Calculated properties

At the r²SCAN level, HgBa2CuO4 (P4/mmm) (+3% biaxial strain in the (001) plane) (remark: without LO-TO splitting) shows an ω_max(Γ) of 615 cm-1.
At the PET-OMAD-S (machine-learned potential) level, MoW2Se9 (Cmmm, no. 65) (remark: without LO-TO splitting) shows an ω_max(Γ) of 263 cm-1.
According to GGA-PBE, NiAs2 (C2/c, no. 15) (+2% uniaxial strain along [001]) (remark: without LO-TO splitting) has an ω_max(Γ) of 299 cm-1.
According to SevenNet-0 (machine-learned potential), SnCdS3 (R32, no. 155) (remark: without LO-TO splitting) has an ω_max(Γ) of 316 cm-1.
According to PET-OMAD-S+D3(BJ) (machine-learned potential), O1-NiO2 (P-3m1) (+0.75% biaxial strain in the (0001) plane) (remark: without LO-TO splitting) has an ω_max(Γ) of 633 cm-1.
According to MACE-MPA-0 (machine-learned potential), ordered AlP0.6As0.4 (R3m, no. 160) (+2% uniaxial strain along [0001], other dimensions held) (remark: without LO-TO splitting) has an ω_max(Γ) of 422 cm-1.
According to LDA, a 2D sheet of GeSe (+1.5% biaxial strain in its plane) (remark: without LO-TO splitting) has an ω_max(Γ) of 244 cm-1.
At the GFN1-xTB (tight binding) level, AlGa3P3Sb (Pmm2, no. 25) (remark: without LO-TO splitting) shows an ω_max(Γ) of 402 cm-1.
At the GFN1-xTB (tight binding) level, a 2D sheet of MoWS2Se2 (+1.6% uniaxial strain along a shortest lattice vector) (remark: without LO-TO splitting) shows an ω_max(Γ) of 392 cm-1.
According to r²SCAN, ordered Sc0.5In0.5N (R-3m, no. 166) (remark: without LO-TO splitting) has an ω_max(Γ) of 600 cm-1.
At the PET-OMat-S (machine-learned potential) level, 4H-Au (P6_3/mmc, no. 194) (remark: without LO-TO splitting) shows an ω_max(Γ) of 135 cm-1.
According to PET-OMat-S (machine-learned potential), Mn2Sc2Ca4O11 (P4/mmm, no. 123) (remark: not the ground state; without LO-TO splitting) has an ω_max(Γ) of 879 cm-1.